- N substituting for O near the a-Al$_{2}$O$_{3}$/a-InGa$_{3}$Zn$_{2}$O$_{8}$ interface, 6.3 Å from interface 1 in a-InGa$_{3}$Zn$_{2}$O$_{8}$, coordinated by 1 Ga, 2 In and 1 Zn: HSE06 (remark: one site in one model; a metastable level; the glass itself may hold the carrier; includes a wider rearrangement of the stack; not converged with the cell's size; its depth differs with its charge; this method missed its lab check) E$_{t}$ − E$_{v}$ (+2/+1), a-InGa$_{3}$Zn$_{2}$O$_{8}$ 2.15 eV, energy from the +2/+1 transition level up to the amorphous InGa$_{3}$Zn$_{2}$O$_{8}$ CBM 0.71 eV, E$_{t}$ − E$_{v}$ (+2/+1), a-Al$_{2}$O$_{3}$ 1.93 eV, energy from the +2/+1 transition level up to the amorphous Al$_{2}$O$_{3}$ CBM 3.51 eV